Simulation summary

Crystal, Space group, Functional, Calculated smallest direct gap [eV]
α-GeTe, R3m, HSE06@PBE, 0.768